compound & symmetry & system & method & remark & result \\
\hline
hexagonal lanthanum(III) oxide & P-3m1 & copper-on-lanthanum substitution (Cu$_{La}$), net spin 0 μB at charge 0 and 1 μB at charge -1 & HISS & it has rearranged away from the named sites & ΔQ (0/-1) 2.56 amu^½ Å; maximum displacement of any atom between the q = 0 and q = -1 geometries 0.29 Å \\
amorphous In-Ga mixed oxide with a molar In-to-Ga ratio of 1:2 & - & O atom (bonded to 2 In and 2 Ga; 3.52 Å from the defect) at an O vacancy with one H 2.7 Å away (charge -1; as H on metal; the missing O was bonded to 1 In and 2 Ga; the metals nearest to the vacant site are Ga at 0.8 Å, In at 2.3 Å, Ga at 2.8 Å, Ga at 3.2 Å and Ga at 3.5 Å) & LAK on r2SCAN geometries & such values missed their lab check; a learned potential made the glass; metals trap two of the electrons, and in HSE06 such forms are almost never as stable as charge +1 & C_Q(¹⁷O) 3.12 MHz \\
amorphous multicomponent oxide with In, Ga and Zn cations in a mole ratio of 1:3:2 & - & O atom (bonded to 2 In and 1 Ga at 1.87 to 2.20 Å), defect-free, quenched sample 8 & r2SCAN with semicore states & such values missed their lab check; a learned potential made the glass & C_Q(¹⁷O) 3.96 MHz \\
amorphous In-Ga-Zn oxide (In:Ga:Zn = 2:1:2) & - & O atom (bonded to 2 In and 1 Ga; 3.64 Å from the defect) at an O vacancy (charge 0; the missing O was bonded to 1 In, 1 Ga and 1 Zn; nearest metals Ga at 1.7 Å, Zn at 1.8 Å, Zn at 2.6 Å, In at 2.9 Å and Ga at 3.7 Å) & HSE06 on r2SCAN geometries & such values missed their lab check; a learned potential made the glass & C_Q(¹⁷O) 6.01 MHz \\
interstitial O in amorphous Ga-Zn-O with an Ga/Zn atomic ratio of 5/1 & - & at a site where it rests at charge 0 as a peroxide ion, with O bonded to Ga at 1.89 Å, and O bonded to Ga at 1.93 Å, Ga at 1.96 Å, Fermi level at the conduction band minimum, against ½O2 & HSE06 & a learned potential made the glass; not checked against measurements, and a related check on crystals missed; one site in one model & formation energy of the defect in the -2 charge state -1.99 eV \\
W (wolfram) & Im-3m & step along the [0-11] direction, of the type produced by an offcut toward (100), on the (211)-oriented surface, unreconstructed, one layer high, from the vicinal (12 5 5) surface with terraces 15.5 Å wide & LDA on rescaled PBEsol geometries & the same calculation in r2SCAN+rVV10 missed its lab check; depends on the convention for the terraces' area, here their perpendicular projection & step energy per repeat unit along the edge 670 meV; step formation energy β per unit length 150.8 meV/Å \\
V$_{2}$AlC (vanadium aluminium carbide) & P6$_{3}$/mmc & sodium diffusion by exchange with a vacancy, on Al's site, paired with a vacancy of Al & PBEsol on r2SCAN geometries & not checked against measurements; activation energies built on it missed their lab check & barrier to migration parallel to the (001) plane 0.80 eV; highest saddle-point energy for solute jumps, relative to the most stable solute–vacancy pair 0.45 eV \\
amorphous Ga-Zn oxide (Ga:Zn = 1:2) & - & O atom (bonded to 4 Zn; 2.82 Å from the defect) at an O vacancy holding two H (charge +2; as one H on metal and a hydroxyl; the missing O was bonded to 1 Ga and 3 Zn; nearest metals Ga at 1.7 Å, Zn at 2.1 Å, Zn at 2.3 Å, Zn at 2.9 Å and Ga at 3.4 Å) & HSE06 on r2SCAN geometries & such values missed their lab check; a learned potential made the glass; the sign means little, as η is near 1 & C_Q(¹⁷O) 1.30 MHz \\
reaction of HF with Zr(OH)$_{3}$–OZr(OH)$_{3}$ (model compound for ZrO$_{2}$) that cleaves the Zr–O linkage in aqueous solution & - & 4 further explicit waters, etchant at 1 mol/L, an alternative to the lowest path found, a path on which the metal first binds the new group & PBE0-D3(BJ)/SMD//B3LYP-D4 & this method missed its lab check; the metal has fewer neighbors than in many solids, so may react far more easily than its film; the metal may hold too few waters; ωB97M-V's barriers on metals are below measured ones; forms with a further bridge, which can be much lower, were left out & largest free energy barrier at 25 °C measured from the reactants or any preceding minimum 47.1 kJ mol⁻¹ \\
baddeleyite-type hafnium dioxide & - & magnesium-on-hafnium substitution next to a tantalum-on-hafnium substitution (Mg$_{Hf}$–Ta$_{Hf}$), charge -2, spin 1/2, about C1 symmetry, nucleus: O with 1 Hf at 1.97 Å, 1 Ta at 1.99 Å and 1 Mg at 2.15 Å, 1.99 Å from the atom with the most spin & r2SCAN on HSE06 geometries & - & e²qQ/h for ¹⁷O -1.63 MHz; Voronoi atomic spin population ρ 0.038 electrons \\
gaseous Fe(C10H16NO2)(hmds) (C10H16NO2 has SMILES CC([O-])=CC(C)=NCC1CCCO1) & - & from the crystal with space group P21/c, 4 formula units per primitive cell & r2SCAN on an unrelaxed geometry taken from a crystal & - & E(S = 1) − E(S = 2) 100 kJ mol⁻¹; E(S = 0) − E(S = 2) 260 kJ mol⁻¹ \\
the reaction AlH(iPr-amd)* → Al(iPr-amd)* + H* on Al-terminated NiAl(100) & - & iPr-amd: N,N'-diisopropylacetamidinate & rev-vdW-DF2 & this method missed its lab check & transition-state energy relative to the adsorbed reactant 1.20 eV \\